{"formula": "W", "sg": "No. 229", "case": "randomly distributed substitutional Ti on W sites, 3.0 for every 100 atomic sites of the perfect crystal", "xc": "PBEsol", "shortest distance from Ti to the nearest Ti [Å]": 2.74, "shortest distance from Ti to the nearest W [Å]": 2.72, "shortest distance from W to the nearest W [Å]": 2.70}